Simulation summary

* K2AuTlO in P21/m: r²SCAN+rVV10 field gradient Vzz (Au) 12.2 ×10²¹ V/m², field gradient's asymmetry (Au) 0.08, quadrupole coupling size (Au) 162 MHz, highest NQR line (Au) 80.9 MHz
* ScIr3B3 in P63/m: DFT-r2SCAN field gradient Vzz (Ir) 16.1 ×10²¹ V/m², field gradient's asymmetry (Ir) 0.24
* La3Rh7Au2 in R-3m: DFT-r2SCAN field gradient Vzz (Au) -30.2 ×10²¹ V/m², field gradient's asymmetry (Au) 0.00, quadrupole coupling size (Au) 399 MHz, highest NQR line (Au) 199 MHz
* BaPdPtAu3 in P-6m2: DFT-r2SCAN field gradient Vzz (Pt) -17.3 ×10²¹ V/m², field gradient's asymmetry (Pt) 0.00, field gradient Vzz (Au) 28.5 ×10²¹ V/m², field gradient's asymmetry (Au) 0.53
* Zr6IrC4 in Cmcm: DFT-r2SCAN field gradient Vzz (Ir) -31.7 ×10²¹ V/m², field gradient's asymmetry (Ir) 0.59, quadrupole coupling size (Ir) 626 MHz, highest NQR line (Ir) 331 MHz
* TaNi3Se4 in P-43m: DFT-r2SCAN field gradient Vzz (Ni) 2.64 ×10²¹ V/m², quadrupole coupling size (Ni) 10.3 MHz, highest NQR line (Ni) 5.16 MHz
* AuInSe2 in C2: r²SCAN+rVV10 field gradient Vzz (Au) -43.9 ×10²¹ V/m², field gradient's asymmetry (Au) 0.12, quadrupole coupling size (Au) 580 MHz, highest NQR line (Au) 291 MHz
* BaAu4In2 in I4/mmm: DFT-r2SCAN field gradient Vzz (Au) 7.10 ×10²¹ V/m², field gradient's asymmetry (Au) 0.91
* La2Rh3Ir in R-3m: DFT-r2SCAN field gradient Vzz (Ir) -24.5 ×10²¹ V/m², field gradient's asymmetry (Ir) 0.00, quadrupole coupling size (Ir) 484 MHz, highest NQR line (Ir) 242 MHz
* ZrIrCu2 in I4/mmm: DFT-r2SCAN field gradient Vzz (Ir) -30.6 ×10²¹ V/m², field gradient's asymmetry (Ir) 0.00
* SrAu2Zn2 in I4/mmm: DFT-r2SCAN field gradient Vzz (Au) -13.3 ×10²¹ V/m², field gradient's asymmetry (Au) 0.00
* Sc2FeIrGa4 in Amm2: DFT-r2SCAN field gradient Vzz (Ir) 15.0 ×10²¹ V/m², field gradient's asymmetry (Ir) 0.03, quadrupole coupling size (Ir) 297 MHz, highest NQR line (Ir) 148 MHz
* Pd6AuGa2 in Fmmm: DFT-r2SCAN field gradient Vzz (Au) -5.45 ×10²¹ V/m², field gradient's asymmetry (Au) 0.24, quadrupole coupling size (Au) 72.0 MHz, highest NQR line (Au) 36.3 MHz
* Sr3Pt7Au2 in R-3m: DFT-r2SCAN field gradient Vzz (Au) -27.4 ×10²¹ V/m², field gradient's asymmetry (Au) 0.00, quadrupole coupling size (Au) 362 MHz, highest NQR line (Au) 181 MHz
* Ta14NbIr in Cmmm: DFT-r2SCAN field gradient Vzz (Ir) -3.35 ×10²¹ V/m², field gradient's asymmetry (Ir) 0.69
* Y4Pt in I4/m: DFT-r2SCAN field gradient Vzz (Y) 4.06 ×10²¹ V/m², field gradient's asymmetry (Y) 0.16, field gradient Vzz (Pt) 7.86 ×10²¹ V/m², field gradient's asymmetry (Pt) 0.00